r2SCAN-D4//PBE0-D3(BJ) run on gas-phase reaction SiH3(NiPr2) → SiH(NiPr2) + H2 (remark: the same calculation in ωB97M-V missed its lab check) finished: ΔH‡ (298 K), one step = 233.5 kJ/mol
r2SCAN+rVV10 run on surface-hydroxylated (0001) α-Al₂O₃ (areal density of bridging OH = 15.3 nm⁻²), surface O atom (bonded to H and 2 Al, and to Zr of the adsorbate; donating 2 H bonds to O; 0.1 Å above the adsorbate-free surface's top heavy atom) beside intact adsorbed Zr(NEtMe)4, coverage = 0.73/nm2 finished: bond length d(O-H) = 0.98 Å, O-Al bond length (min) = 1.87 Å, distance from O to its farthest bonded Al neighbor = 2.06 Å, oxygen–zirconium bond distance to the adsorbate = 2.70 Å, closest H···O contact among donated hydrogen bonds = 2.07 Å
r2SCAN meta-GGA run on Cl substituting for Cu at the metastable form of the coincidence interface of Al-terminated θ-CuAl2(001) with N-terminated WC-type TaN(0001), substituting on the most compressed Cu site, one solute atom per 1.08 nm², matched at 3:15 surface cells, rotated by 15°, TaN strained by 0.1% and -3.7% (remark: not checked against measurements; an idealized interface, with no sites tried inside the TaN; the clean interface may be only metastable; a lower structure may exist; the solute relaxes over 1 Å off that site) finished: segregation energy relative to a substitutional site in bulk CuAl₂ (negative = favorable segregation) = -0.92 eV
transition-state theory on HSE06-D3(BJ)//r2SCAN+rVV10 run on amorphous SiO₂ film surface with an areal OH density of 4.1/nm², reaction O-[C4H12NSi]* + RuCp2 → O-Ru(C5H5)* + [C4H12NSi]C5H5 (RuCp2 = bis(cyclopentadienyl)ruthenium) at a full inhibitor layer of bis(dimethylamino)dimethylsilane (bound by SiMe2(NMe2)2 + H* → SiC4H12N* + C2H7N; 2.1 per nm²), 1.45 nm² periodic slab, gas held at 10 Pa (remark: not checked against measurements; a higher saddle may lie on the way; from a constrained structure, not a true saddle; one patch of a glass that a learned potential made; the slab has a lower form; with estimated vibrations) finished: lg(r_net / s⁻¹) per site, competing pathways excluded, T = 150 °C = -46.2, lg(r_net / s⁻¹) per site, competing pathways excluded, T = 250 °C = -37.5, lg(r_net / s⁻¹) per site, competing pathways excluded, T = 350 °C = -31.6